With r²SCAN on r²SCAN+rVV10 geometries, we obtain for an I atom (bonded to Si) of intact adsorbed SiH2I2 on bare Si0.5Ge0.5(100), with buckled dimers (p(2×2)) (coverage 0.82 per nm²) (remark: one random arrangement of the alloy; at best metastable, as a reacted form is lower) an atoms-in-molecules (AIM) charge on I in the ground state of -0.54 e.